Calculated properties

## Br⁺ + Fe + 2e⁻ channel in the electron ionization of gas-phase FeBr
r2SCAN-D4//ωB97X-D3(BJ) results
remark: not checked against measurements; includes a large, rough spin-orbit shift; a ground state's spin is unsure
reaction threshold energy from thermochemistry at 0 K: 15.13 eV

## gas-phase dissociative ionization e⁻ + butyrolactone → C4H5O2 (SMILES O=C1[CH]CCO1) + H⁺ + 2 e⁻, parent molecule: γ-butyrolactone
r2SCAN-D4//ωB97X-D3(BJ) results
reaction threshold energy from thermochemistry at 0 K: 17.36 eV

## dissociative ionization of gaseous WH2Cl3 into WHCl3 + H⁺ + 2 e⁻ by electron impact
ωB97M-V//ωB97X-D3(BJ) results
remark: not checked against measurements; a structure keeps a stray imaginary mode
reaction threshold energy from thermochemistry at 0 K: 15.58 eV

## dissociative electron attachment to gas-phase AsH(NH2) forming NH2⁻ and AsH
CCSD(T)//ωB97X-D3(BJ) results
remark: not checked against measurements
reaction threshold energy from thermochemistry at 0 K: 1.96 eV

## the gas-phase dissociative electron attachment e⁻ + Rh(CO)(NO) → Rh(CO)⁻ + NO
ωB97M-V//ωB97X-D3(BJ) results
remark: not checked against measurements
reaction threshold energy from thermochemistry at 0 K: 0.91 eV

## dissociative ionization of gaseous SnCl2Br into SnCl2 + Br⁺ + 2 e⁻ by electron impact
B2GP-PLYP-D3(BJ)//ωB97X-D3(BJ) results
remark: not checked against measurements
reaction threshold energy from thermochemistry at 0 K: 12.95 eV

## appearance of Li⁺ from gas-phase LiBr under electron impact (co-products: Br + 2 e⁻)
ωB97M-V//ωB97X-D3(BJ) results
remark: not checked against measurements
reaction threshold energy from thermochemistry at 0 K: 9.53 eV

## the gas-phase ion-pair formation e⁻ + GeH3(NHtBu) → GeH3⁻ + NHtBu⁺ (rearranged) + e⁻
B2GP-PLYP-D3(BJ)//ωB97X-D3(BJ) results
remark: not checked against measurements
reaction threshold energy from thermochemistry at 0 K: 6.74 eV

## gas-phase dissociative electron attachment e⁻ + TiCpBr2 → TiBr2 + Cp⁻
ωB97M-V//ωB97X-D3(BJ) results
remark: not checked against measurements
reaction threshold energy from thermochemistry at 0 K: 2.12 eV

## gas-phase DEA reaction RuF2Cl + e⁻ → RuFCl⁻ + F
r2SCAN-D4//ωB97X-D3(BJ) results
remark: not checked against measurements
reaction threshold energy from thermochemistry at 0 K: 1.53 eV

## gas-phase ion-pair formation e⁻ + Al(NEtMe2) → Al⁻ + NEtMe2⁺ + e⁻
r2SCAN-D4//ωB97X-D3(BJ) results
remark: not checked against measurements
reaction threshold energy from thermochemistry at 0 K: 7.46 eV

## gas-phase dissociative electron attachment e⁻ + ZrEtCl → ZrEt⁻ + Cl
ωB97M-V//ωB97X-D3(BJ) results
remark: not checked against measurements; a ground state's spin is unsure
reaction threshold energy from thermochemistry at 0 K: 4.66 eV

## gas-phase dissociative ionization e⁻ + Ga(iPr)3 → Ga(iPr)2⁺ + iPr + 2 e⁻
B2GP-PLYP-D3(BJ)//ωB97X-D3(BJ) results
remark: not checked against measurements
reaction threshold energy from thermochemistry at 0 K: 8.37 eV

## gas-phase dissociative ionization e⁻ + SnHMe3 → SnMe3 + H⁺ + 2 e⁻
CCSD(T)//ωB97X-D3(BJ) results
remark: not checked against measurements
reaction threshold energy from thermochemistry at 0 K: 16.87 eV

## dissociative ionization of gaseous BCl2(NCO) into BCl(NCO) + Cl⁺ + 2 e⁻ by electron impact
r2SCAN-D4//ωB97X-D3(BJ) results
remark: not checked against measurements
reaction threshold energy from thermochemistry at 0 K: 17.95 eV

## dissociative ionization of gaseous TeI4 into TeI3 + I⁺ + 2 e⁻ by electron impact
PBE0-D3(BJ)//ωB97X-D3(BJ) results
remark: not checked against measurements
reaction threshold energy from thermochemistry at 0 K: 11.51 eV

## gas-phase dissociative ionization e⁻ + SeMe(iPr) → SeMe + iPr⁺ + 2 e⁻
B2GP-PLYP-D3(BJ)//ωB97X-D3(BJ) results
remark: not checked against measurements
reaction threshold energy from thermochemistry at 0 K: 9.80 eV

## gas-phase dissociative electron attachment e⁻ + MoMeCl3 → MoMeCl2⁻ + Cl
r2SCAN-D4//ωB97X-D3(BJ) results
remark: not checked against measurements
reaction threshold energy from thermochemistry at 0 K: 1.97 eV

## the gas-phase ion-pair formation e⁻ + ZrHF3 → ZrF3⁺ + H⁻ + e⁻
B2GP-PLYP-D3(BJ)//ωB97X-D3(BJ) results
remark: not checked against measurements
reaction threshold energy from thermochemistry at 0 K: 10.49 eV

## the gas-phase dissociative electron attachment e⁻ + CFClI2 → CFClI⁻ + I
ωB97M-V//ωB97X-D3(BJ) results
remark: not checked against measurements
reaction threshold energy from thermochemistry at 0 K: -0.52 eV

## the gas-phase ion-pair formation e⁻ + GaMe2Cl → GaMe2⁺ + Cl⁻ + e⁻
PBE0-D3(BJ)//ωB97X-D3(BJ) results
remark: not checked against measurements
reaction threshold energy from thermochemistry at 0 K: 7.05 eV

## electron-induced cleavage of a free SiH(NH2) molecule into neutral SiH, the NH2⁺ fragment ion and 2 outgoing electrons
ωB97M-V//ωB97X-D3(BJ) results
remark: not checked against measurements
reaction threshold energy from thermochemistry at 0 K: 15.69 eV

## dissociative ionization of gaseous SiFBr into SiBr + F⁺ + 2 e⁻ by electron impact
r2SCAN-D4//ωB97X-D3(BJ) results
remark: not checked against measurements
reaction threshold energy from thermochemistry at 0 K: 23.70 eV

## the gas-phase dissociative electron attachment e⁻ + TaCl4(OiPr) → TaCl3(OiPr) + Cl⁻
r2SCAN-D4//ωB97X-D3(BJ) results
remark: not checked against measurements
reaction threshold energy from thermochemistry at 0 K: 0.46 eV

## gas-phase dissociative ionization e⁻ + Al(C5Me5)Me → AlMe + C5Me5⁺ + 2 e⁻
ωB97M-V//ωB97X-D3(BJ) results
remark: not checked against measurements
reaction threshold energy from thermochemistry at 0 K: 8.62 eV

## gas-phase ion-pair formation e⁻ + GeMe3(NMe2) → GeMe3⁺ + NMe2⁻ + e⁻
r2SCAN-D4//ωB97X-D3(BJ) results
remark: not checked against measurements
reaction threshold energy from thermochemistry at 0 K: 8.90 eV

## gas-phase dissociative ionization e⁻ + Si(OMe)3(OCH2CF3) → Si(OMe)2(OCH2CF3) + OCH3⁺ (rearranged) + 2 e⁻
r2SCAN-D4//ωB97X-D3(BJ) results
remark: not checked against measurements
reaction threshold energy from thermochemistry at 0 K: 12.43 eV

## gas-phase dissociative ionization e⁻ + Sn(dmamp) → Sn⁺ + dmamp + 2 e⁻, dmamp: 1-dimethylamino-2-methyl-2-propoxo
B2GP-PLYP-D3(BJ)//ωB97X-D3(BJ) results
remark: not checked against measurements
reaction threshold energy from thermochemistry at 0 K: 11.03 eV

## the gas-phase dissociative electron attachment e⁻ + AlMe(NCO) → AlMe + NCO⁻
CCSD(T)//ωB97X-D3(BJ) results
remark: not checked against measurements
reaction threshold energy from thermochemistry at 0 K: 0.15 eV

## gas-phase dissociative ionization e⁻ + PCl2(NHMe) → PCl2 + NHMe⁺ (rearranged) + 2 e⁻
ωB97M-V//ωB97X-D3(BJ) results
remark: not checked against measurements
reaction threshold energy from thermochemistry at 0 K: 9.30 eV

## dipolar dissociation (DD) channel e⁻ + MoOCl(OH) → [OH]⁻ + [MoOCl]⁺ + e⁻ (gas phase)
ωB97M-V//ωB97X-D3(BJ) results
remark: not checked against measurements
reaction threshold energy from thermochemistry at 0 K: 11.12 eV

## gas-phase dissociative ionization e⁻ + Ge(OH)(OiPr) → Ge(OiPr) + OH⁺ + 2 e⁻
r2SCAN-D4//ωB97X-D3(BJ) results
remark: not checked against measurements
reaction threshold energy from thermochemistry at 0 K: 17.43 eV